Task: estimate the Boltzmann equation in r2SCAN+rVV10 result for ordered Mg0.6Hg0.4Se [#119].
Answer: mean fractional phonon linewidth at T = 300 K from r²SCAN Boltzmann transport calculations 8.95 %

Q: What does Boltzmann equation in r2SCAN+rVV10 give for CuPt2Se4 [#227] (temperature: 300)?
A: The mean fractional phonon linewidth at T = 300 K from r²SCAN Boltzmann transport calculations is 1.42 % and the relative coherence contribution to the lattice thermal conductivity at 300 K (BTE, r2SCAN) is 2.88 %.

Task: estimate the Boltzmann equation in r2SCAN+rVV10 result for Hg2Se3Zn [#9].
Answer: mean fractional phonon linewidth at T = 300 K from r²SCAN Boltzmann transport calculations 8.38 %

Q: What does Boltzmann equation in r2SCAN give for spinel zinc iron oxide (temperature: 300)?
A: The mean fractional phonon linewidth at T = 300 K from r²SCAN Boltzmann transport calculations is 2.92 % and the relative coherence contribution to the lattice thermal conductivity at 300 K (BTE, r2SCAN) is 3.73 %.

Task: estimate the Boltzmann equation in r2SCAN+rVV10 result for ordered Hg0.8Zn0.2Te [#160].
Answer: mean fractional phonon linewidth at T = 300 K from r²SCAN Boltzmann transport calculations 9.24 %

Q: What does Boltzmann equation in r2SCAN give for Cr2O9Sc4 [#165] (temperature: 300)?
A: The mean fractional phonon linewidth at T = 300 K from r²SCAN Boltzmann transport calculations is 1.18 % and the relative coherence contribution to the lattice thermal conductivity at 300 K (BTE, r2SCAN) is 5.11 %.

Q: What does Boltzmann equation in r2SCAN give for La3Ga5O12 [Ia-3d]?
A: The mean fractional phonon linewidth at T = 300 K from r²SCAN Boltzmann transport calculations is 1.89 %.

Task: estimate the Boltzmann equation in r2SCAN+rVV10 result for AgCuGeHgSe4 [#82] (temperature: 300).
Answer: mean fractional phonon linewidth at T = 300 K from r²SCAN Boltzmann transport calculations 6.90 % and relative coherence contribution to the lattice thermal conductivity at 300 K (BTE, r2SCAN) 28.00 %

Q: What does Boltzmann equation in r2SCAN+rVV10 give for NbSe4Tl3 [#217]?
A: The mean fractional phonon linewidth at T = 300 K from r²SCAN Boltzmann transport calculations is 12.90 %.

Task: estimate the Boltzmann equation in r2SCAN+rVV10 result for caesium auride oxide [#194].
Answer: mean fractional phonon linewidth at T = 300 K from r²SCAN Boltzmann transport calculations 11.32 %

Task: estimate the Boltzmann equation in r2SCAN result for Cu6Fe2S12Si3Zn [#82].
Answer: mean fractional phonon linewidth at T = 300 K from r²SCAN Boltzmann transport calculations 2.62 %

Task: estimate the Boltzmann equation in r2SCAN result for HLi4Sn2 [#65].
Answer: mean fractional phonon linewidth at T = 300 K from r²SCAN Boltzmann transport calculations 10.71 %